Computed values

MgNaSi3N5 (P2_1) by DFT (r2SCAN) -> V/N 10.6 Å³/atom
Sc2Te2Se (C2/m) by r2SCAN+rVV10 -> V/N 27.6 Å³/atom
HfSc2N (C2/m) by DFT (r2SCAN) -> V/N 17.3 Å³/atom
AlIO3F2 (P6_3) by DFT (r2SCAN) -> V/N 16.1 Å³/atom
HfCr2GeSe6 (Fdd2) by DFT (r2SCAN) -> V/N 22.9 Å³/atom
Sr2La2O5 (P21/m) by DFT (r2SCAN) -> V/N 17.1 Å³/atom
NbSnCoO6 (Pnc2) by r2SCAN+U+rVV10 -> V/N 11.1 Å³/atom
Cr2GeTe3 (P-3) by r2SCAN+rVV10 -> V/N 24.9 Å³/atom
GaSiBO5 (P1) by DFT (r2SCAN) -> V/N 10.5 Å³/atom
Mo3Ge2 (I4/mcm) by DFT (r2SCAN) -> V/N 15.0 Å³/atom
Ta2O2N (C2) by DFT (r2SCAN) -> V/N 11.6 Å³/atom
TaTiAlO6 (P321) by DFT (r2SCAN) -> V/N 10.2 Å³/atom